Calculated properties

When the (11-20) WRuB4 surface (#187) (8.7-Å-thick slab) is calculated with HSE06, the near-Fermi-level density of states (DOS, window half-width ≈ 0.2 eV) is 0.245 states/eV per atom.
When substitutional P on the Bi site in LaGaSbBi (#4) (substituted fraction x = 1/8) is calculated with HSE06 (remark: doubtful: it includes the strain energy of another functional's geometry), the energy of substitution is 0.2 eV.
We ran SCAN+rVV10 on Zn4SiGe3O12 (R3) (remark: doubtful: it includes the strain energy of another functional's geometry) and found that its E_form is -1.9 eV atom⁻¹.
When Al3InCu2 (#42) is calculated with r²SCAN+D3(BJ), the near-Fermi-level density of states (DOS, window half-width ≈ 0.4 eV) is 0.325 states/eV per atom.
We ran optB86b-vdW on the (11-20) Ca2Cu2PAs surface (#187) (8.1-Å-thick slab) and found that its electron affinity is 3.3 eV.
We ran PET-OMAD-S (machine-learned potential) on the (110) Pd5Sn2 surface (#72) (11.5-Å-thick slab) and found that its E_surf is 1.1 J/m^2.
When Sr4OCl6 (strontium oxychloride) (#186) is calculated with HSE06, the lattice parameter a is 9.509 angstrom and the unit-cell edge length c is 7.265 angstrom. In the lab, Sr4OCl6 (P63mc) shows a = 9.44, c = 7.18 Å (hexagonal, X-ray diffraction).
When CaAg2TeSe4 (#74) is calculated with r²SCAN+rVV10, the near-Fermi-level density of states (DOS, window half-width ≈ 0.4 eV) is 0.368 states/eV per atom.
When a neutral Ti-on-Co antisite in TiCo2Al3 (#123) (supercell of 24 atoms) is calculated with HSE06, the near-Fermi-level density of states (DOS, window half-width ≈ 0.4 eV) is 0.392 states/eV per atom.
We ran r²SCAN+rVV10 on the (110) CaV3O8 surface (#12) (4.7-Å-thick slab) and found that its IP is 6.4 eV.
We ran PBEsol on Tl2Cu2GeTe4 (#42) and found that its lowest optical phonon frequency at Γ (imaginary shown as negative) is 22.53 cm-1.
We ran SevenNet-0 (machine-learned potential) on the (100) Ni5Cu6 surface (#12) (12.2-Å-thick slab) and found that its E_surf is 2.1 J/m^2.